{"formula": "ordered In0.5Al0.5N(100) slab", "sg": "Pmn2_1", "case": "9.9 Å slab", "xc": "DFT (PBEsol)", "surface energy [J m⁻²]": 1.59}
{"formula": "Si2GeN4(010) slab", "sg": "P2_1/m", "case": "6.0 Å slab", "xc": "DFT (PBEsol)", "remark": "doubtful: it includes the strain energy of another functional's geometry", "surface energy [J m⁻²]": 2.44}
{"formula": "CsCl-type LiAg(110) slab", "case": "13.4 Å slab", "xc": "DFT (PBE)", "surface energy [J m⁻²]": 0.61}
{"formula": "NaFeAs", "sg": "P4/nmm", "case": "(100) surface, 7.7 Å film", "xc": "DFT (r2SCAN)", "remark": "doubtful: it includes the strain energy of another functional's geometry", "surface energy [J m⁻²]": 1.19}
{"formula": "ordered Hf0.5Ti0.5O2(100) slab", "sg": "I-4m2", "case": "9.7 Å slab", "xc": "SevenNet-l3i5 (machine-learned potential)", "surface energy [J m⁻²]": 0.79}
{"formula": "AgCuS", "sg": "Cmcm", "case": "(100) surface, 3.9 Å film", "xc": "PET-OMat-S (machine-learned potential)", "surface energy [J m⁻²]": 0.18}
{"formula": "CsTlClI(110) slab", "sg": "P4mm", "case": "10.5 Å slab", "xc": "PET-MAD-S 1.6 (machine-learned potential)", "surface energy [J m⁻²]": 0.10}
{"formula": "CdZnSSe(010) slab", "sg": "Pmc2_1", "case": "21.1 Å slab", "xc": "DFT (PBEsol)", "surface energy [J m⁻²]": 0.39}
{"formula": "Ga2AlPAs2(100) slab", "sg": "I-4m2", "case": "7.9 Å slab", "xc": "DFT (PBE)", "remark": "doubtful: it includes the strain energy of another functional's geometry", "surface energy [J m⁻²]": 0.69}
{"formula": "Nb", "sg": "Im-3m", "case": "(001) surface, 14.7 Å film", "xc": "DFT (PBEsol)", "surface energy [J m⁻²]": 2.59, "experiment": "Nb (Im-3m): mean surface energy = 2.1 J/m² (high temperature, near melting point)"}
{"formula": "SrAg2", "sg": "Imma", "case": "(110) surface, 4.0 Å film", "xc": "MACE-MPA-0 (machine-learned potential)", "surface energy [J m⁻²]": 0.65}
{"formula": "NbMoCN(11-20) slab", "sg": "P3m1", "case": "5.9 Å slab", "xc": "SevenNet-0 (machine-learned potential)", "surface energy [J m⁻²]": 1.64}